DFT results

fluorite ceria, Ir replacing Ce (IrCe) by hybrid DFT (HSE06) (remark: this charge state isn't settled) -> distance from the Ir atom to its nearest neighbour, O (charge +2) 1.82 Å, displacement of the Ir atom from the lattice site (charge +2) 0.30 Å, distance from the Ir atom to its nearest neighbour, O (charge +1) 2.15 Å, displacement of the Ir atom from the lattice site (charge +1) 0.00 Å, distance from the Ir atom to its nearest neighbour, O (charge 0) 2.08 Å, displacement of the Ir atom from the lattice site (charge 0) 0.00 Å
tetragonal perovskite lead titanate, Ir replacing Ti (IrTi) by DD-RSH-CAM -> distance from the Ir atom to its nearest neighbour, O (charge +2) 1.76 Å, displacement of the Ir atom from the lattice site (charge +2) 0.39 Å, distance from the Ir atom to its nearest neighbour, O (charge +1) 1.75 Å, displacement of the Ir atom from the lattice site (charge +1) 0.38 Å, distance from the Ir atom to its nearest neighbour, O (charge 0) 1.86 Å, displacement of the Ir atom from the lattice site (charge 0) 0.35 Å